- LaFe2Zn2C (P4/mmm): mBEEF energy of formation -0.11 eV/atom
- Zr$_2$Sn$_2$O (P4/mmm, #123): SCAN (remark: doubtful: it includes the strain energy of another functional's geometry) energy of formation -0.91 eV/atom
- Sn$_2$HgNiU$_2$ (P$\bar{6}$m2, #187): r²SCAN (remark: doubtful) energy of formation -0.10 eV/atom
- PbPd$_5$Sb (P4/mmm, #123): GGA-PBEsol energy of formation -0.35 eV/atom